| formula | symmetry | system | method | volume [Å³ per atom] |
|---|---|---|---|---|
| InGaN2 | P-4m2 | +0.5% biaxial strain in the (001) plane | PBEsol | 13.4 |